interface between Sc0.8B0.2O1.5 and GaN by r2SCAN with hybrid band edges (remark: a learned potential made the glass; this method failed a lab check: barrier for electrons) -> electron barrier 2.095 eV
Ni2In3(0001) [P-3m1] contact to Ga2O3(0001) [R-3c] by r2SCAN+rVV10 with HSE06 band edges (remark: this method failed a lab check: a barrier's change between two metals on one substrate) -> electron barrier 1.24 eV, hole barrier 3.39 eV
amorphous LaPO4 on 4H-SiC by r2SCAN with hybrid band edges (remark: a learned potential made the glass; this method failed a lab check: barrier for electrons) -> electron barrier 2.459 eV
interface between In(101) and LaInO3(100) (orthorhombic perovskite type) by r2SCAN+rVV10 with HSE06 band edges -> electron barrier 1.21 eV
P6/mmm YSi2(10-10) on P42/mnm TiO2(100) by r2SCAN+rVV10 with HSE06 band edges (remark: this method failed a lab check: a barrier's change between two metals on one substrate) -> electron barrier 0.48 eV, hole barrier 2.90 eV
Mo(110) [Im-3m] contact to CuInTe2(110) [I-42d] by r2SCAN+rVV10 with HSE06 band edges (remark: this method failed a lab check: a barrier's change between two metals on one substrate) -> electron barrier -0.02 eV, hole barrier 0.85 eV
interface between YAu and GaN(10-10) by r2SCAN with HSE06 band edges (remark: this method failed its lab check) -> electron barrier 0.46 eV, hole barrier 2.69 eV
interface between Si0.9Mg0.1O1.9 and GaSb by r2SCAN with hybrid band edges (remark: a learned potential made the glass; this method failed its lab check) -> electron barrier 3.523 eV, hole barrier 4.829 eV
interface between ErGa2 and AlGaN2(10-10) by r2SCAN with HSE06 band edges (remark: this method failed its lab check; 4f levels left out) -> electron barrier 1.47 eV, hole barrier 2.71 eV
interstitial H at the Au(001)/GaAs(001) interface, impurity sheet density 1.56×10¹⁴ cm⁻² by DFT (r2SCAN) (remark: a lone dopant may differ; an idealized interface; this method failed its lab check on Si and Ge) -> electron barrier 0.53 eV, hole barrier 0.43 eV
LiPb(11-20) [R-3m] contact to Zn2SnO4(010) [Imma] [spinel (110)] by r2SCAN+rVV10 with HSE06 band edges (remark: this method failed a lab check: a barrier's change between two metals on one substrate) -> electron barrier 0.03 eV, hole barrier 2.79 eV
P6/mmm YCu5(0001) on Fm-3m CaF2(111) by r2SCAN+rVV10 with HSE06 band edges (remark: this method failed a lab check: a barrier's change between two metals on one substrate) -> electron barrier 3.45 eV, hole barrier 6.04 eV
Zr5Te4(110) [I4/m] contact to Mg3Sb2(0001) [P-3m1] by r2SCAN+rVV10 with HSE06 band edges (remark: this method failed a lab check: a barrier's change between two metals on one substrate) -> electron barrier 0.36 eV, hole barrier 0.15 eV
interface between TiAl and BP(001) by r2SCAN with HSE06 band edges (remark: this method failed a lab check: a barrier's change between two contacts on one III–V crystal; this method failed a lab check: a barrier's change between two nitrides or other such compounds on Si or Ge) -> electron barrier 0.91 eV, hole barrier 1.04 eV
P63/mmc RhTe(10-10) on Pbam Pb3O4(100) by r2SCAN+rVV10 with HSE06 band edges (remark: this method failed a lab check: a barrier's change between two metals on one substrate) -> electron barrier 0.16 eV, hole barrier 1.58 eV
interface between HfSi and diamond(110) by r2SCAN with HSE06 band edges (remark: this method failed its lab check) -> electron barrier 4.26 eV, hole barrier 1.03 eV
Se_Si substitutional defect at the Si(110)/C49-TiSi2(021) interface, impurity sheet density 1.19×10¹⁴ cm⁻² by hybrid DFT (HSE06) (remark: another sort of site lies lower; an idealized interface; the same calculation in r2SCAN failed its lab check) -> electron barrier 0.28 eV, hole barrier 0.87 eV
interface between Cu(111) and CaMoO4(001) (scheelite type) by r2SCAN+rVV10 with HSE06 band edges -> electron barrier 0.62 eV
LuPd(100) [Pm-3m] contact to Ba5Sb4(001) [Cmce] by r2SCAN+rVV10 with HSE06 band edges (remark: this method failed a lab check: a barrier's change between two metals on one substrate) -> electron barrier 0.42 eV, hole barrier 0.30 eV
Cu(111) on ZrO2-ended BaZrO3(001) (cubic perovskite structure) by r2SCAN+rVV10 with HSE06 band edges -> electron barrier 1.68 eV
Sb2Te(0001) [P-3m1] contact to Ca2ZnN2(001) [I4/mmm] by r2SCAN+rVV10 with HSE06 band edges (remark: this method failed a lab check: a barrier's change between two metals on one substrate) -> electron barrier 1.23 eV, hole barrier 0.37 eV
Al(110) [Fm-3m] contact to Ca3GeO(121) [Imma] by r2SCAN+rVV10 with HSE06 band edges (remark: this method failed a lab check: a barrier's change between two metals on one substrate) -> electron barrier 0.84 eV, hole barrier -0.23 eV
VCoSi on AlP(001) by r2SCAN with HSE06 band edges (remark: this method failed its lab check) -> electron barrier 0.87 eV, hole barrier 1.38 eV
ScSi(111) [Cmcm] contact to In4Sn3O12(01-1) [P-1] by r2SCAN+rVV10 with HSE06 band edges (remark: this method failed a lab check: a barrier's change between two metals on one substrate) -> electron barrier -0.78 eV, hole barrier 3.56 eV
interface between ZrW2 and AlGaN2(000-1) by r2SCAN with HSE06 band edges (remark: this method failed its lab check) -> electron barrier -0.12 eV, hole barrier 4.30 eV
interface between La4Rh3 and O-terminated diamond(100) by r2SCAN with HSE06 band edges (remark: this method failed its lab check) -> electron barrier 3.15 eV, hole barrier 2.15 eV
YS on Si(110) by r2SCAN with HSE06 band edges (remark: this method failed its lab check) -> electron barrier 0.76 eV, hole barrier 0.35 eV
interface between Bi(0001) and Ca-terminated CaSnO3(010) (orthorhombic perovskite type) by r2SCAN+rVV10 with HSE06 band edges -> electron barrier 1.29 eV
interface between B0.6P0.4O1.9 and ML WSe2 by r2SCAN with hybrid band edges (remark: a learned potential made the glass; this method failed its lab check) -> electron barrier 2.695 eV, hole barrier 5.42 eV
interface between YPt3 and 6H-SiC(000-1) by r2SCAN with HSE06 band edges (remark: this method failed its lab check) -> electron barrier 1.00 eV, hole barrier 1.91 eV
interface between ScNiSi and AlN(000-1) by r2SCAN with HSE06 band edges (remark: this method failed its lab check) -> electron barrier 1.58 eV, hole barrier 4.03 eV
oxygen interstitial at the NiSi(212)/Si(001) interface, impurity sheet density 1.69×10¹⁴ cm⁻² by hybrid DFT (HSE06) (remark: another sort of site lies lower; an idealized interface; the same calculation in r2SCAN failed its lab check) -> electron barrier 0.70 eV, hole barrier 0.45 eV